Simulation summary

Compound	Case	Functional	Remark	Result
near-interface interstitial O atom in the Al2O3-on-Al0.25Ga0.75N(0001) stack	4.8 Å into the Al0.25Ga0.75N from interface 1, the Ga face, (0001), of Al0.25Ga0.75N against Al2O3, bonded to 2 Al + 2 Ga at charge +2, bonded to 3 Al at charge -2	DFT-HSE06	one site in one model; includes a wider rearrangement of the stack; the defect moves or rebonds away from this site; this method missed its lab check	transition level above valence band of Al0.25Ga0.75N (+2/0) 1.20 eV; transition level below conduction band of Al0.25Ga0.75N (+2/0) 2.52 eV; transition level above valence band of amorphous Al2O3 (+2/0) 1.41 eV; transition level below conduction band of amorphous Al2O3 (+2/0) 4.03 eV; transition level above valence band of Al0.25Ga0.75N (0/-2) 3.12 eV; transition level below conduction band of Al0.25Ga0.75N (0/-2) 0.59 eV
Ga vacancy near the interface of SiO2 on the polar faces of Al0.25Ga0.75N	interface 2: N-polar Al0.25Ga0.75N(000-1) against SiO2, site 1.2 Å into Al0.25Ga0.75N with 4 N neighbours	DFT-HSE06	one site in one model; a metastable level; the defect moves or rebonds away from this site; this method missed its lab check	transition level above valence band of Al0.25Ga0.75N (-1/-2) 1.88 eV; transition level below conduction band of Al0.25Ga0.75N (-1/-2) 1.84 eV; transition level above valence band of amorphous SiO2 (-1/-2) 2.77 eV; transition level below conduction band of amorphous SiO2 (-1/-2) 4.71 eV
interfacial N dangling bond backed by two Al and one Ga, with F added, in Si3N4 on the polar faces of Al0.25Ga0.75N	in the Al0.25Ga0.75N, 1.0 Å away from interface 2 with Si3N4, nitrogen face (000-1)	DFT-r2SCAN	one site in one model; a lower structure may be missing; the passivant doesn't stay bonded at the defect; the defect moves or rebonds away from this site; its depth differs with its charge; the same calculation in HSE06 missed its lab check	transition level above valence band of Al0.25Ga0.75N (-1/-2) 1.56 eV